Calculated properties

Compound  Case  Theory  Remark  Result
interstitial H in amorphous In-Mg oxide (In:Mg = 5:1)  145-atom sample no. 1  r2SCAN + transition-state theory  a learned potential made the glass; the activation energy is too high, to judge by measurements on In-Ga-Zn oxides  log10 diffusion coefficient (cm²/s) of the defect with charge +1 at T = 100 °C -19.8; log10 diffusion coefficient (cm²/s) of the defect with charge +1 at T = 200 °C -16.1; log10 diffusion coefficient (cm²/s) of the defect with charge +1 at T = 300 °C -13.8; log10 diffusion coefficient (cm²/s) of the defect with charge +1 at T = 400 °C -12.1
H interstitial in amorphous In-W-O (In:W = 5:1)  N = 165 atoms, sample 5  DD-PBE0 + transition-state theory with r2SCAN prefactors  a learned potential made the glass; the activation energy is too high, to judge by measurements on In-Ga-Zn oxides  log10 D (cm²/s) at 100 °C, E_F at the CBM, with trapping in charge state -1 -17.5; log10 D (cm²/s) at 200 °C, E_F at the CBM, with trapping in charge state -1 -13.9; log10 D (cm²/s) at 300 °C, E_F at the CBM, with trapping in charge state -1 -11.5; log10 D (cm²/s) at 400 °C, E_F at the CBM, with trapping in charge state -1 -9.8
oxygen vacancy in amorphous In–Ga–Zn–O (In:Ga:Zn = 2:3:1)  mean across samples  HISS + transition-state theory with r2SCAN prefactors  a learned potential made the glass; not checked against measurements  log10 diffusion coefficient (cm²/s) of the defect with charge +2 at T = 100 °C -23.6
oxygen vacancy in amorphous In–Ga–Zn–O (In:Ga:Zn = 3:1:1)  N = 168 atoms, sample 4  HISS + transition-state theory with r2SCAN prefactors  a learned potential made the glass; not checked against measurements  log10 diffusion coefficient (cm²/s) of the defect with charge +2 at T = 100 °C -19.8; log10 diffusion coefficient (cm²/s) of the defect with charge +2 at T = 200 °C -15.6; log10 diffusion coefficient (cm²/s) of the defect with charge +2 at T = 300 °C -12.8; log10 diffusion coefficient (cm²/s) of the defect with charge +2 at T = 400 °C -10.9
H_i in a-In-Ga-Sn-O (In:Ga:Sn = 4:1:1)  mean across samples  HSE06 (relaxed in HSE06) + transition-state theory with r2SCAN prefactors  a learned potential made the glass; the activation energy is too high, to judge by measurements on In-Ga-Zn oxides  log10 D (cm²/s) at 100 °C, E_F at the CBM, with trapping in charge state -1 -19.5; log10 D (cm²/s) at 200 °C, E_F at the CBM, with trapping in charge state -1 -15.7; log10 D (cm²/s) at 300 °C, E_F at the CBM, with trapping in charge state -1 -13.1; log10 D (cm²/s) at 400 °C, E_F at the CBM, with trapping in charge state -1 -11.4